The reaction O-AlCl2* + H → O-AlCl* + HCl (ligand's removal by a hydrogen atom; following O-H* + AlCl3 → O-AlCl2* + HCl; the grafted Al is bonded to one O and one OH of the surface) on α-cristobalite SiO2(101) with 4.9 single silanols per nm² (1.63 nm² cell) was studied in HSE06-D3(BJ)//r²SCAN+rVV10 (remark: not checked against measurements), where its transition-state energy relative to the adsorbed state equals 1.01 eV, its transition state energy with respect to the isolated reactants equals 0.98 eV, its E_a,rev (from adsorbed products) equals 0.43 eV and its max(E_j − E_i) over all states i and later states j of the reaction path, including the desorbed state equals 1.01 eV.
The reaction SiHCl3 → SiHCl2* + Cl* (opening one of the surface's Si-Si bonds) on Si(100) (2×1) reconstructed surface with every dimer atom capped by one Cl (1.18 nm² cell) was studied in r²SCAN+rVV10 (remark: this method missed its lab check on barriers; a higher saddle may lie on the way; an unconfirmed saddle), where its ΔE‡ (from the adsorbed state) equals 3.31 eV and its TS energy relative to separated reactants equals 3.04 eV.